DFT results

| crystal | symmetry | system | method | remark | result | experiment |
|---|---|---|---|---|---|---|
| TaW | I41/amd | - | PBE | - | DOS near EF (about ±0.4 eV) 0.743 states/eV per atom; energy relative to the Cmmm ordering 1.820 meV per atom | - |
| AgInB2C2 | P-3m1 | at 3 GPa | LDA+SOC | - | DOS near EF (about ±0.2 eV) 0.188 states/eV per atom | - |
| wurtzite ZnS | - | +3.6% shear strain between [11-20] and [1-100] | PBE0@PBE | - | calculated smallest valence-to-conduction band gap at the same k-point 3.870 eV | unstrained ZnS (2H, P63mc): band gap 3.91 eV (2 K, gap at Gamma) |
| CdZnO2 | P3m1 | - | PET-OMAD-S (machine-learned potential) | - | average volume per atom 14 Å³ per atom | - |
| Al2S3 | Cc | -4.5% biaxial strain in the (001) plane | PBEsol | - | a-axis length 10.66 Å; b-axis length 6.117 Å; lattice parameter c 6.979 Å; calculated density 2.530 g/cc; average nearest-neighbor distance ⟨dNN⟩ 2.207 Å; minimum distance from S to its nearest neighbors 2.165 Å | unstrained Al2S3 (wurtzite): density 2550 kg/m³ |
| Zn2Ni7CoLa2 | P-6m2, #187 | +3% biaxial strain in the (0001) plane | PET-OMat-S (machine-learned potential) | - | average volume per atom 15 Å³ per atom | - |
| Cu2AuAsSe4 | P-42m, #111 | on the lattice of AuCu2AsS4 | PW91 | - | DOS near EF (about ±0.2 eV) 0.396 states/eV per atom | - |
| Co2Fe2Mn | Fmmm, #69 | +2.25% biaxial strain in the (001) plane | MEAM (force field) | doubtful: it relaxed to a cell whose proportions differ from the given one's by over 8% | average volume per atom 12 Å³ per atom | - |
| In2PSb | P3m1, #156 | P3m1 order with 38% unlike pairs | PET-OMat-S (machine-learned potential) | - | elastic tensor component C44 16.22 GPa; frequency of the highest optical mode at Γ in the computed cell 291.1 cm-1; energy measured from that of the P3m1 ordering with an unlike-pair fraction of 25% 0.422 meV per atom; Poisson's ratio νH in the Hill approximation 0.303; HV (empirical estimate) 2.991 GPa; longitudinal wave speed cL in a polycrystal 3.720 km s⁻¹ | - |
| Ca2VN3 | C2/c | - | PBEsol | - | static dielectric constant 17 | - |
| cubic TiSrO3 | - | at 1.5 GPa | PBE | - | me* 0.56 m_0 | TiSrO3 (Pm-3m): electron mass 1.3 m_e (density-of-states, degenerate n-type, Schottky barrier tunnelling) |
| ScB2N3 | C2/m, #12 | - | rev-vdW-DF2 | - | average volume per atom 9 Å³ per atom | - |